Y2Mn2Te5 [P-4m2] by r2SCAN+rVV10 (remark: the magnetic order is undecided) => maximum local magnetic moment 4.41 μB, net magnetization 0.05 T, E(lowest non-FM order) − E(FM) -89 meV per magnetic atom
zinc manganese molybdenum oxide ZnMn2MoO6 [R3] by r2SCAN+U+rVV10 => maximum local magnetic moment 4.12 μB, net magnetization 0.00 T, E(lowest non-FM order) − E(FM) -17 meV per magnetic atom
NaSc3Ti5V6N15 [C2] by PBEsol (remark: the magnetic order is undecided) => maximum local magnetic moment 0.34 μB, net magnetization 0.00 T, Fermi-level spin polarization magnitude 0.00 %, E(lowest non-FM order) − E(FM) -1 meV per magnetic atom
chromium germanide Cr7Ge [P-4m2] by r2SCAN => maximum local magnetic moment 2.70 μB, net magnetization 0.23 T, Fermi-level spin polarization magnitude 75 %
ReFeSi [Ama2] by r2SCAN (remark: the magnetic order is undecided) => maximum local magnetic moment 1.58 μB, net magnetization 0.42 T, Fermi-level spin polarization magnitude 3 %, E(lowest non-FM order) − E(FM) 2 meV per magnetic atom
CoNi2Ge2 [Cmcm] by r2SCAN => maximum local magnetic moment 1.19 μB, net magnetization 0.00 T, Fermi-level spin polarization magnitude 0.00 %, E(lowest non-FM order) − E(FM) -13 meV per magnetic atom
Mg5CrAs4 [P-3m1] by r2SCAN+rVV10 (remark: the magnetic order is undecided) => maximum local magnetic moment 3.55 μB, net magnetization 0.23 T, Fermi-level spin polarization magnitude 100 %, E(lowest non-FM order) − E(FM) 0.0 meV per magnetic atom
aluminum ruthenium oxide Al4Ru3O12 [P21/c] by r2SCAN => maximum local magnetic moment 0.87 μB, net magnetization 0.00 T, Fermi-level spin polarization magnitude 0.00 %
Ti2WMo2Mn6In [Immm] by r2SCAN => maximum local magnetic moment 3.10 μB, net magnetization 0.73 T, Fermi-level spin polarization magnitude 9 %
radium manganese nitride RaMn2N2 [I-4m2] by r2SCAN => maximum local magnetic moment 3.16 μB, net magnetization 0.00 T, Fermi-level spin polarization magnitude 0.00 %, E(lowest non-FM order) − E(FM) -71 meV per magnetic atom
lithium manganese selenide LiMnSe2 [I41/amd] by r2SCAN => maximum local magnetic moment 3.95 μB, net magnetization 0.61 T, Fermi-level spin polarization magnitude 100 %, E(lowest non-FM order) − E(FM) 24.4 meV per magnetic atom
nickel molybdenum oxide NiMo2O7 [Pbcn] by r2SCAN+U+rVV10 (remark: the magnetic order is undecided) => maximum local magnetic moment 1.70 μB, net magnetization 0.20 T, E(lowest non-FM order) − E(FM) 0.0 meV per magnetic atom
Nb-Co-Pd compound NbCoPd4 [P4/nmm] by r2SCAN (remark: the magnetic order is undecided) => maximum local magnetic moment 2.15 μB, net magnetization 0.00 T, Fermi-level spin polarization magnitude 0.00 %, E(lowest non-FM order) − E(FM) -1 meV per magnetic atom
ZnNbF6 [P-1] by r2SCAN (remark: the magnetic order is undecided) => maximum local magnetic moment 0.49 μB, net magnetization 0.00 T, E(lowest non-FM order) − E(FM) -1 meV per magnetic atom
chromium molybdenum oxide CrMoO5 [P-1] by r2SCAN+rVV10 => maximum local magnetic moment 1.94 μB, net magnetization 0.00 T, E(lowest non-FM order) − E(FM) -5 meV per magnetic atom
Sr3Y2Fe2Nb2As2N6S [I4/mmm] by r2SCAN => maximum local magnetic moment 2.85 μB, net magnetization 0.00 T, E(lowest non-FM order) − E(FM) -340.8 meV per magnetic atom